* the reaction CH3C(CH)CC(CH)CH3* + O* → CH3C(C)CC(CH)CH3* + OH* on Ru(10-11): harmonic transition-state theory on RPBE//rev-vdW-DF2 (remark: close to its periodic image, so may depend on the cell's size) log10 of the forward rate constant in s⁻¹ (200 °C, per site at unit coverages) -0.2, log10 of the forward rate constant in s⁻¹ (300 °C, per site at unit coverages) 2.2, log10 of the forward rate constant in s⁻¹ (400 °C, per site at unit coverages) 3.9, log10 of the backward rate constant in s⁻¹ (300 °C, per site at unit coverages) 4.7
* bond scission of adsorbed Mo(C2H5)I3 that gives Mo(C2H4)I3* and H* on molybdenum (110): harmonic transition-state theory on rev-vdW-DF2 (remark: this method missed its lab check on barriers) log10 of the forward rate constant in s⁻¹ (200 °C) 7.3, log10 of the forward rate constant in s⁻¹ (300 °C) 8.2, log10 of the forward rate constant in s⁻¹ (400 °C) 8.8, log10 of the backward rate constant in s⁻¹ (300 °C, per site at unit coverages) 1.4